We ran r2SCAN+rVV10 on a surface Ge atom (bonded to 3 Ge, and to Al of the adsorbate; 0.3 Å below the adsorbate-free surface's top heavy atom) beside intact adsorbed AlCl3 on unpassivated germanium (100) in the p(2×2) tilted-dimer structure (coverage 0.78 per nm²) and found that its shortest Ge–Ge bond length is 2.46 Å, its longest Ge-Ge bond distance is 2.49 Å and its germanium–aluminum bond distance to the adsorbate is 2.49 Å.